Computed values

When a ligand-exchange intermediate for IrF₆(g) + SiH₂I₂(g) → IrF₅I(g) + SiH₂FI(g) (quartet, whose only reacting bonds are the old Ir-F and the new Si-F) is calculated with ωB97X-D3(BJ), the Ir-F distance (bond that the reaction breaks) is 2.12 Å, the Ir-F Mayer bond order (bond that the reaction breaks) is 0.27, the Si-I distance (bond that the reaction breaks) is 3.62 Å, the Si-I Mayer bond order (bond that the reaction breaks) is 0.07, the Ir-I distance (bond that the reaction forms) is 5.04 Å and the Ir-I Mayer bond order (bond that the reaction forms) is 0.00. We ran rev-vdW-DF2 on the dissociation of SiClOC(CH₃)(CHC(CH₃)(O))* into acac* and SiCl* on Si-terminated IrSi(011) (b < a < c setting) (acac: acetylacetonate) and found that its O-Si distance in the transition state (breaking bond) is 2.30 Å, its magnitude of the transition state's imaginary frequency (rigid slab) is 68 cm-1, its net Bader charge on the adsorbate in the transition state is -0.18 e and its zero-point correction to the forward barrier is -0.07 eV. We ran RPBE//rev-vdW-DF2 on CH₂N* → HCN* + H* on Co(0001) (remark: not checked against measurements) and found that its reaction energy (each species adsorbed separately) is -0.08 eV. We ran RPBE//r2SCAN+rVV10 on a neutral Ca atom on Ga's site in clean GaN(0001)-2×2 with Ga adatoms (1.05 nm² cell) (remark: r2SCAN+rVV10 missed its lab check; includes a rearrangement of the surface; the dopant has lost some of that site's bonds; the polar slab has an unscreened field) and found that its segregation energy from the fifth atomic layer to an adatom's place (negative if favourable) is -0.40 eV. We ran rev-vdW-DF2 with spin-orbit coupling on a bilayer of α-In2Se3-type In2S3 (fourfold side up) on α-In2Se3-type In2S3 (fourfold side down) in AbBcA BcAaB stacking (sites lettered from the bottom, anions in capitals) (remark: not checked against measurements) and found that its calculated band gap is 0.86 eV. We ran PBEsol on HSE06 geometries on the F–vacancy complex (FC–VSi) in 4H-silicon carbide (space group P6₃mc) (4H polytype, charge +1, spin 1, on the hexagonal site of Si and the quasi-cubic site of C, about Cs symmetry, nucleus: F with 2 Si at 1.88 Å, part of the defect, 3.27 Å from the atom with the most spin) (remark: rough, as it's sensitive to the k-mesh; in a test radical the isotropic part was over 25% off the all-electron value) and found that its isotropic ¹⁹F hyperfine coupling a is -7.83 MHz and its axial ¹⁹F hyperfine coupling b (A∥ = a + 2b) is -0.97 MHz. We ran r²SCAN on Al-segregated Cu(111)/Ru(0001) coincidence interface (A = 0.72 nm² per solute, coincidence lattice of 13:12 surface meshes, azimuthal rotation 16.1°, Ru strained by -2.7% and -2.7%) (remark: not checked against measurements; an idealized interface, with no sites tried inside the Ru; the conductor would break within itself first) and found that its free-surface segregation energy from a substitutional site in bulk Cu (negative if bound) (solute on the Ru fracture surface) is 0.36 eV. When W in place of one Si atom in the top plane of the Si-terminated MnP-type RhSi(011) surface (indices refer to a cell with b < a < c) is calculated with RPBE on rescaled rev-vdW-DF2 geometries (remark: the same calculation in rev-vdW-DF2 missed its lab check on pure metals; magnetic, but relaxed without spin; reference state: a whole plane shifted sideways, so it may depend on the slab's size), the segregation energy (from the like site 4.2 Å deep, negative if this site is favored) is 0.36 eV. When interstitial fluorine in amorphous indium gallium oxide (In:Ga = 1:1) (site of a twofold-coordinated fluoride anion at charge -1, F–Ga distances of 1.94 and 1.97 Å, Fermi energy at the conduction band edge, with respect to ½F₂) is calculated with HSE06 (relaxed in HSE06) (remark: a learned potential made the glass; not checked against measurements; one site in one model), the formation energy (charge -1) is -2.92 eV. When substitutional O on the Se site in a freestanding puckered SnSe monolayer is calculated with HSE06, the most stable charge with Fermi level in mid gap is 0.00 e and the only stable charge is 0.00 e. We ran PBEsol on the (336̄1) symmetric tilt boundary about the [11̄00] axis in hexagonal close-packed Ru (remark: not checked against measurements; may depend on the cell's size) and found that its work of separation is 6.05 J/m². We ran LAK ΔSCF on r2SCAN geometries on a Zn atom (neighbours O at 1.86, 1.93 and 1.96 Å; nearest metal Zn at 2.85 Å; 3.99 Å from the defect) at interstitial H (charge +1; as a hydroxyl; nearest metals Zn at 2.3 Å, Zn at 2.4 Å, Zn at 2.4 Å, Zn at 2.5 Å and Zn at 2.9 Å) in amorphous In-Zn oxide (In:Zn = 1:5) (remark: not checked against measurements; a learned potential made the glass; includes a lasting rearrangement of the glass; without the cell's charged background, about 0.2 eV higher per unit of positive charge) and found that its core-level Zn 2p binding-energy shift (relative to its element's mean in the defect-free film) is 0.57 eV. We ran r²SCAN on an O atom (bonded to 2 In and 1 Ga; 2.53 Å from the defect) at interstitial H (charge -1; as a hydroxyl; nearest metals In at 2.6 Å, Zn at 2.6 Å, Ga at 2.7 Å, Ga at 2.8 Å and In at 3.0 Å) in amorphous InGaZnO₄ (remark: not checked against measurements; a learned potential made the glass; metals trap two of the electrons, and in HSE06 such forms are almost never as stable as charge +1; includes a lasting rearrangement of the glass; without the cell's charged background, about 0.2 eV higher per unit of positive charge; with the core hole its sign may differ) and found that its initial-state O 1s binding-energy shift (relative to its element's mean in the defect-free film) is -0.55 eV and its initial-state O 1s binding-energy shift (relative to the same atom without the defect) is -0.06 eV. When monoclinic Hf₀.₅Zr₀.₅O₂ (P21/c) alloyed with Ba and Ta at 6.25% and 12.5% of the metal sites, respectively (stress-free, Hf₁₃Zr₁₃Ta₄Ba₂O₆₄ SQS supercell, one configuration) is calculated with PBEsol (remark: not checked against measurements), the shortest edge of the pseudocubic cell is 5.165 Å, the middle edge of the pseudocubic cell is 5.205 Å and the longest edge of the pseudocubic cell is 5.314 Å. When a free-standing 1.1 nm thick (100) film of cubic cobalt monosilicide (CoSi) (space group P2₁3) (ordered adsorption of 5.2 F atoms per nm² on the upper surface of a film 20 atomic layers thick, both surfaces ending in Co/Si and cut 0.87 Å above the next Co/Si layer, current flow at 300 K along the in-plane <100> direction that conducts better) is calculated with PBEsol on rescaled r2SCAN geometries (remark: not checked against measurements; functionals differ widely on its moments), the ballistic conductance per width (Fermi level shifted by -0.2 eV) is 4.61 G₀/nm, the ballistic conductance per width (Fermi level shifted by -0.1 eV) is 3.29 G₀/nm, the ballistic conductance per width (Fermi level shifted by +0.1 eV) is 4.33 G₀/nm and the ballistic conductance per width (Fermi level shifted by +0.2 eV) is 3.89 G₀/nm. When an O atom (bonded to 2 In and 1 Ga at 1.84 to 2.15 Å) in amorphous In-Ga-Zn-O (In:Ga:Zn = 2:2:1) (undefected host, quenched structure no. 8) is calculated with LAK on r2SCAN geometries (remark: such values missed their lab check; a learned potential made the glass), the quadrupole coupling C_Q of ¹⁷O is 4.44 MHz. We ran RPBE//rev-vdW-DF2 on the reaction MoI4* + Si* → MoI3* + SiI* on Si-terminated hexagonal MoSi2(10-11) (remark: this method puts whole depositions too far uphill; the surface itself rearranges) and found that its reaction energy (each species adsorbed separately) is -0.46 eV. When an isolated pair of neutral Ne and Sr atoms (lowest electronic state found) is calculated with scalar-relativistic r2SCAN, the highest occupied orbital energy (3 Å apart) is -3.44 eV, the highest occupied orbital energy (3.25 Å apart) is -3.48 eV and the highest occupied orbital energy (3.5 Å apart) is -3.51 eV. We ran r2SCAN on HSE06 geometries on the H–H complex (Hᵢ–Hᵢ) in wurtzite aluminum nitride (charge -1, spin 1/2, about C3v symmetry, nucleus: H with 3 Al at 2.00 to 2.01 Å, 3 N at 2.14 Å and 1 H at 2.22 Å, part of the defect and with the most spin) (remark: this charge is never the stable one) and found that its isotropic ¹H hyperfine coupling a is 1082 MHz, its axial ¹H hyperfine coupling b (A∥ = a + 2b) is 1.65 MHz and its net spin on the atom (in its Voronoi cell) is 0.489 electrons. When the formation of SiH₂ISiCl₂I from SiH₂I₂ and SiCl₂ via gas-phase insertion is calculated with ωB97X-D3(BJ), the Hirshfeld charge on the less positive Si at the reaction site in the product is 0.19 e and the Hirshfeld charge on the more positive Si at the reaction site in the product is 0.20 e. When the Y interstitial (Yᵢ) in diamond cubic silicon (most stable geometry for each charge state) is calculated with r²SCAN, the isotropic principal value of the elastic dipole (positive if it expands the crystal) (charge +3, Fermi level at the valence band top) is 17.2 eV. We ran optB88-vdW//rev-vdW-DF2 on the reaction CH3NCH2* + O* → CH3NCH* + OH* on Mo(321) (remark: not checked against measurements) and found that its reaction energy (each species adsorbed separately) is 0.32 eV. When an O atom (bonded to 1 In and 3 Zn at 1.97 to 2.34 Å) in amorphous In-Ga-Zn oxide (In:Ga:Zn = 2:3:1) (defect-free, quenched sample 2) is calculated with LAK on r2SCAN geometries (remark: such values missed their lab check; a learned potential made the glass), the quadrupole coupling C_Q of ¹⁷O is -2.85 MHz. We ran rev-vdW-DF2 on an adlayer of PF3 on Si-terminated PtSi(011) (axes b < a < c) (1.58 nm² cell) (remark: lies above a mixture of thinner and denser layers in rev-vdW-DF2) and found that its work function (1.3 per nm²) is 4.58 eV, its mean Bader charge per adsorbate (1.3 per nm²) is -0.18 e, its work function (1.9 per nm²) is 4.41 eV, its mean Bader charge per adsorbate (1.9 per nm²) is -0.20 e, its work function (2.5 per nm²) is 4.85 eV and its mean Bader charge per adsorbate (2.5 per nm²) is -0.14 e.